DFT results

[r2SCAN+rVV10] Sn2TeS [Pm], (010) surface: specific surface energy = 0.34 J/m^2
[r2SCAN] Nb₃W₂Mo₄(112̄1) surface [No. 164]: specific surface energy = 3.26 J/m^2
[r2SCAN+rVV10] Nd₂O₂(CO₃) [No. 63], (110) facet: specific surface energy = 0.81 J/m^2
[r2SCAN] LiMg₈Au₆(022̄1) surface [No. 148]: specific surface energy = 0.90 J/m^2
[r2SCAN+rVV10] CsDyZnTe₃(010) surface [No. 63]: specific surface energy = 0.31 J/m^2
[r2SCAN] BiCd₄O(BO₃)₃(001) surface [No. 8]: specific surface energy = 0.76 J/m^2
[r2SCAN] TlMoO₂(PO₄) [No. 70], (101) facet (remark: perhaps lowered by a distortion): specific surface energy = 0.33 J/m^2
[r2SCAN] Li₅YS₄(201) surface [No. 10]: specific surface energy = 0.52 J/m^2
[PBEsol] Ba11Cd8Bi14 [C2/m], (100) surface (remark: perhaps lowered by a distortion): specific surface energy = 0.42 J/m^2
[r2SCAN] Y₃InO₆(221) surface [No. 36]: specific surface energy = 1.17 J/m^2
[r2SCAN+rVV10] Cu₂Al₂TeSe₃(111̄) surface [No. 5]: specific surface energy = 0.56 J/m^2
[r2SCAN] SrPd₃O₆(001) surface [No. 65]: specific surface energy = 1.09 J/m^2